1. LuCo3Be2 [P6/mmm]: r²SCAN mean atomic volume 12.1 Å^3/atom
2. F6InNi [C2, no. 5]: r2SCAN+U mean atomic volume 12.0 Å^3/atom
3. F5HLi4 [P-6m2, no. 187]: GGA-PBE mean atomic volume 8.5 Å^3/atom
4. InOSr3 [Pm-3m, no. 221], treated as non-magnetic: r²SCAN mean atomic volume 28.1 Å^3/atom
5. H2N3Nb4Ru [P-6m2, no. 187]: r²SCAN mean atomic volume 10.0 Å^3/atom
6. MnAg9O2 [P-3m1]: r²SCAN mean atomic volume 15.6 Å^3/atom
7. CuMnS2 [Pna21, no. 33], treated as non-magnetic: GGA-PBE mean atomic volume 16.9 Å^3/atom
8. AuTeTl [P63/mmc, no. 194]: r2SCAN+rVV10 mean atomic volume 29.2 Å^3/atom